DFT results

| Formula | Space group | Case | Functional | Result |
|---|---|---|---|---|
| Al5P2As3 | I-4m2 | -2% biaxial strain in the (110) plane | PBEsol | energy relative to the unstrained cell 6.526 meV/atom; mean in-plane stress, positive in tension -2.446 GPa |
| monoclinic ordered Ga0.25Al0.75N | No. 8 | ε_biax = -0.5% in the (001) plane | PBEsol | energy relative to the unstrained cell 0.729 meV/atom; mean in-plane stress, positive in tension -1.935 GPa |
| chalcopyrite BeSiN2 | - | ε_biax = +1% in the (110) plane | mBEEF | energy relative to the unstrained cell 2.694 meV/atom; mean in-plane stress, positive in tension 5.816 GPa |
| rhombohedral ordered Mg0.75Zn0.25O | No. 166 | -1.6% [1-100] uniaxial strain | rigid-ion Morse (force field) | energy relative to the unstrained cell 2.031 meV/atom; uniaxial stress, positive in tension -4.347 GPa |